{"compound": "CdSe₃Zn₂", "space_group": "P2₁/m, no. 11", "method": "HSE06+D3", "mean interlayer distance [Å]": 5.161}
{"compound": "WMoS2Se2", "space_group": "P2/m", "method": "HSE06+D3", "mean interlayer distance [Å]": 6.419}
{"compound": "S₃Se₃TaW₂", "space_group": "Cm, no. 8", "method": "r²SCAN+D3(BJ)", "mean interlayer distance [Å]": 6.215}
{"compound": "HfTa₂Te₆", "space_group": "C2/m, no. 12", "method": "r²SCAN+D3(BJ)", "mean interlayer distance [Å]": 6.815}
{"compound": "Nb₂NiS₆", "space_group": "C2/m, no. 12", "method": "r²SCAN+rVV10", "mean interlayer distance [Å]": 5.885}
{"compound": "MnSnS4", "space_group": "P2/m", "method": "rVV10", "mean interlayer distance [Å]": 5.510}
{"compound": "Mo₂S₇Se₃W₃", "space_group": "Cm, no. 8", "method": "r²SCAN+D3(BJ)", "mean interlayer distance [Å]": 6.307}
{"compound": "Zr4S7Se", "space_group": "Cm", "method": "HSE06+D3", "mean interlayer distance [Å]": 6.069}
{"compound": "HfScTe₄", "space_group": "P2/m, no. 10", "method": "r²SCAN+D3(BJ)", "mean interlayer distance [Å]": 6.617}
{"compound": "Hf3TiS2Se6", "space_group": "C2", "method": "HSE06+D3", "mean interlayer distance [Å]": 6.238}
{"compound": "PdS₂Se₄V₂", "space_group": "C2/m, no. 12", "method": "r²SCAN+rVV10", "mean interlayer distance [Å]": 5.948}
{"compound": "CdClI", "space_group": "P2₁/m, no. 11", "method": "HSE06+D3", "mean interlayer distance [Å]": 6.848}